[CoF4]²⁻(aq) (tetrahedral, quartet) was studied in ωB97M-V/SMD//B3LYP-D4 with no outer waters, where its HOMO energy equals -8.746 eV, its LUMO energy (may be a diffuse state) equals 1.031 eV, its continuum solvation energy equals -879.1 kJ/mol and its dipole moment (about the center of mass) equals 0.02 D.
Within ωB97M-V/SMD//B3LYP-D4 with no outer waters, [B(C4H4O6)(OH)2]⁻(aq) (tetrahedral, singlet, ligand bound by 1 alcohol O and 1 carboxyl O, protonated at alcohol O and carboxyl O; ligand, in any protonation state: L-tartrate) is found to have a HOMO energy of -9.858 eV, a LUMO energy (may be a diffuse state) of 0.779 eV, a continuum solvation energy of -243.1 kJ/mol and a dipole moment (about the center of mass) of 5.23 D.
aqueous [Ga(C5H7O2)(OH)(H2O)3]⁺ (octahedral, singlet, ligand bound by 2 carbonyl O; ligand, in any protonation state: acetylacetonate) was studied in ωB97M-V/SMD//B3LYP-D4 with no outer waters, where its HOMO energy equals -9.231 eV, its LUMO energy (may be a diffuse state) equals 0.394 eV, its continuum solvation energy equals -295.3 kJ/mol and its dipole moment (about the center of mass) equals 7.42 D.
Within ωB97M-V/SMD//B3LYP-D4 with no outer waters, aqueous [Sb(H3SiO4)(OH)2(H2O)] (seesaw, singlet, ligand bound by 1 O, protonated at O ×3; ligand, in any protonation state: silicate) is found to have a HOMO energy of -10.066 eV, a LUMO energy (may be a diffuse state) of 0.721 eV, a continuum solvation energy of -171.5 kJ/mol and a dipole moment of 15.87 D.
Within ωB97M-V/SMD//B3LYP-D4 with no outer waters, HI in aqueous solution (singlet) is found to have a HOMO energy of -10.072 eV, a LUMO energy (may be a diffuse state) of 0.874 eV, a continuum solvation energy of -3.3 kJ/mol and a dipole moment of 0.76 D.
Within ωB97M-V/SMD//B3LYP-D4 with no outer waters, the aqueous species In(HO2)(H2O)5²⁺ (octahedral, singlet, ligand bound by 1 O, protonated at O; ligand, in any protonation state: peroxide) is found to have a HOMO energy of -10.024 eV, a LUMO energy (may be a diffuse state) of -0.066 eV, a continuum solvation energy of -1016.8 kJ/mol and a dipole moment (about the center of mass) of 13.27 D.
C4H7NO4 in aqueous solution (singlet, closed by a hydrogen bond from an acidic OH to another of its oxygens, protonated at amine N and carboxyl O; ligand, in any protonation state: L-aspartate) was studied in ωB97M-V/SMD//B3LYP-D4 with no outer waters, where its HOMO energy equals -10.290 eV, its LUMO energy (may be a diffuse state) equals 0.918 eV, its continuum solvation energy equals -193.2 kJ/mol and its dipole moment equals 14.92 D.
Within ωB97M-V/SMD//B3LYP-D4 with no outer waters, aqueous [CeCl(H2O)7]²⁺ (dodecahedral, doublet) is found to have a HOMO energy of -9.265 eV, a LUMO energy (may be a diffuse state) of 0.202 eV, a continuum solvation energy of -1028.5 kJ/mol and a dipole moment (about the center of mass) of 20.99 D.
Within ωB97M-V/SMD//B3LYP-D4 with no outer waters, the aqueous species Cd(NH2OH)2(H2O)5²⁺ (distorted pentagonal bipyramidal, singlet, ligand bound by 1 O on N and 1 amine N, protonated at O on N and amine N; ligand, in any protonation state: hydroxylamine) is found to have a HOMO energy of -10.261 eV, a LUMO energy (may be a diffuse state) of 0.332 eV, a continuum solvation energy of -881.4 kJ/mol and a dipole moment (about the center of mass) of 7.96 D.
Within ωB97M-V/SMD//B3LYP-D4 with no outer waters, aqueous [TeCl5]⁻ (distorted square pyramidal, singlet) is found to have a HOMO energy of -9.305 eV, a LUMO energy (may be a diffuse state) of -1.157 eV, a continuum solvation energy of -179.4 kJ/mol and a dipole moment (about the center of mass) of 1.04 D.
Within ωB97M-V/SMD//B3LYP-D4 with no outer waters, [Ce(OH)(H2O)7]³⁺(aq) (trigonal dodecahedral, S = 0) is found to have a HOMO energy of -12.129 eV, a LUMO energy (may be a diffuse state) of -2.389 eV, a continuum solvation energy of -1898.4 kJ/mol and a dipole moment (about the center of mass) of 11.08 D.
aqueous [Ga(C3H5O3)(H2O)4]²⁺ (octahedral, singlet, ligand bound by 1 alcohol OH and 1 carboxyl O, protonated at coordinated alcohol O; ligand, in any protonation state: L-lactate) was studied in ωB97M-V/SMD//B3LYP-D4 with no outer waters, where its HOMO energy equals -10.668 eV, its LUMO energy (may be a diffuse state) equals 0.220 eV, its continuum solvation energy equals -1067.1 kJ/mol and its dipole moment (about the center of mass) equals 22.43 D.
Within ωB97M-V/SMD//B3LYP-D4 with no outer waters, [Zn(HO2)3(H2O)2]⁻(aq) (trigonal bipyramidal, singlet, ligand bound by 3 O, protonated at O ×3; ligand, in any protonation state: peroxide) is found to have a HOMO energy of -9.004 eV, a LUMO energy (may be a diffuse state) of 0.729 eV, a continuum solvation energy of -331.6 kJ/mol and a dipole moment (about the center of mass) of 2.03 D.
[Ni(CN)(H2O)5]⁺ in aqueous solution (octahedral, triplet, ligand bound by 1 C; ligand, in any protonation state: cyanide) was studied in ωB97M-V/SMD//B3LYP-D4 with no outer waters, where its HOMO energy equals -10.184 eV, its LUMO energy (may be a diffuse state) equals 0.473 eV, its continuum solvation energy equals -369.6 kJ/mol and its dipole moment (about the center of mass) equals 10.75 D.
Within ωB97M-V/SMD//B3LYP-D4 with no outer waters, the aqueous species Hf(C2H6O7P2)(H2O)6²⁺ (square antiprismatic, singlet, ligand bound by 2 phosphoryl O, protonated at alcohol O and phosphoryl O ×2; ligand, in any protonation state: 1-hydroxyethane-1,1-diphosphonate) is found to have a HOMO energy of -10.347 eV, a LUMO energy (may be a diffuse state) of 0.341 eV, a continuum solvation energy of -1052.8 kJ/mol and a dipole moment (about the center of mass) of 28.14 D.
aqueous [ReO3(O2)]⁻ (roughly trigonal bipyramidal, singlet, ligand bound by 2 O; ligand, in any protonation state: peroxide) was studied in ωB97M-V/SMD//B3LYP-D4 with no outer waters, where its HOMO energy equals -9.936 eV, its LUMO energy (may be a diffuse state) equals 0.076 eV, its continuum solvation energy equals -238.6 kJ/mol and its dipole moment (about the center of mass) equals 0.86 D.